{"compound": "Na5Nb2F13", "space_group": "C2/m", "method": "r²SCAN", "field gradient Vzz (Nb) [×10²¹ V/m²]": 14.5, "field gradient's asymmetry (Nb)": 0.35, "quadrupole coupling size (Nb) [MHz]": 112, "highest NQR line (Nb) [MHz]": 18.5}